revM11 predicts that a Sb dopant on a Te site (SbTe) in Y$_{2}$Se$_{2}$Te (space group Immm, No. 71) (1/7 substitution) has a theoretical widest gap near the Fermi level of 6.069 eV, a theoretical gap between filled and empty levels of 6.069 eV, a net spin moment of the cell of 1 μB and a largest spin moment on one atom of 0.494 μB.

HSE gives a La dopant on a Sr site (LaSr) in Sr$_{2}$AsI (space group R-3m, No. 166) (1/14 substitution) a theoretical widest gap near the Fermi level of 2.033 eV and a theoretical gap between filled and empty levels of 0.000 eV.

OFR2 predicts that cubic CdS (space group F-43m, No. 216) has a theoretical widest gap near the Fermi level of 1.135 eV and a theoretical gap between filled and empty levels of 1.135 eV. In the lab, it shows a band gap of 2.42 eV (sphalerite, 298 K).

HSE predicts that neutral Au on the S site (AuS) (3-fold site) in BaScAuS$_{3}$ (space group Cmcm, No. 63) (supercell of 36 atoms) has a theoretical widest gap near the Fermi level of 1.953 eV and a theoretical gap between filled and empty levels of 0.000 eV.

HSE predicts that a neutral Hg vacancy (site 2 of 2) in MgCd2Hg2S5 (space group Imm2) (30-atom cell) (remark: doubtful: the moment doesn't fit the electron count, so bands are partly filled on this k-mesh) has a theoretical widest gap near the Fermi level of 1.599 eV, a theoretical gap between filled and empty levels of 0.000 eV, a net spin moment of the cell of 1 μB and a largest spin moment on one atom of 0.151 μB.

DD-RSH-CAM+SOC predicts that a Se dopant on a S site (SeS) in Hg$_{3}$STe$_{2}$ (space group C2, No. 5) (25% Se substitution) has a theoretical widest gap near the Fermi level of 1.562 eV and a theoretical gap between filled and empty levels of 1.562 eV.

EV93 predicts that ZrCuGaS$_{3}$ (space group Cmcm, No. 63) has a theoretical widest gap near the Fermi level of 0.702 eV and a theoretical gap between filled and empty levels of 0.702 eV.

DD-PBE0 gives a neutral Si vacancy defect (VSi) (4-fold site) in Ti$_{2}$PtNiSi$_{2}$ (space group R3m, No. 160) (supercell of 24 atoms) a theoretical widest gap near the Fermi level of 0.351 eV.